The (010) surface of monoclinic La₃FeAu (space group C2/m, no. 12) (7.7 Å film) was studied in HISS (remark: doubtful), where its work function Φ equals 2.57 eV.